Calculated properties

[AM05] CrFeNi2 (space group Pmmm), +1.6% isotropic strain within the (001) plane: net spin moment = 0.00 μ_B/atom
[PBEsol+U] CdMnCl4, sheet: net spin moment = 0.83 μ_B/atom
[DFT-PBE] LuFe9Ge2 (space group I41/amd): net spin moment = 1.55 μ_B/atom
[DFT (LDA)] ordered W0.5Mo0.5Co3 (space group P-6m2), +0.5% isotropic strain within the (0001) plane: net spin moment = 0.10 μ_B/atom
[DFT-PBEsol] Mn4AuZn3 (space group P4/mmm), +1% strain applied along the [100] axis: net spin moment = 1.73 μ_B/atom
[DFT (LDA)] CuFe7C2 (space group P4/mmm), -1.5% isotropic strain within the (001) plane: net spin moment = 1.29 μ_B/atom
[PBE+D3(BJ)] Mo3ReS8 (space group P-6m2), +2% biaxial strain in the (0001) plane: net spin moment = 0.04 μ_B/atom
[DFT (LDA)] WVO4 (space group Cmmm): net spin moment = 0.27 μ_B/atom
[DFT-r2SCAN] La3Mn3Al2C2 (space group P-4m2), under 4 GPa pressure: net spin moment = 0.93 μ_B/atom
[DFT-PBE] Lu4MnGe8 (space group Pmm2): net spin moment = 0.19 μ_B/atom
[DFT-PBEsol] MnFe3N (space group P4/mmm): net spin moment = 1.63 μ_B/atom
[PW91] CdMnSe2 (space group R3m): net spin moment = 1.25 μ_B/atom
[DFT-PBEsol] Ba2NdSbO6 (space group R-3), -1.2% uniaxial strain along [0001]: net spin moment = 0.30 μ_B/atom
[PBE+U] SrCaCo4O8 (space group Imm2): net spin moment = 0.00 μ_B/atom
[optB88-vdW+U] MnFeC2O6 (space group R-3): net spin moment = 0.10 μ_B/atom
[rVV10] MnIrAl2 (space group P4/mmm): net spin moment = 0.37 μ_B/atom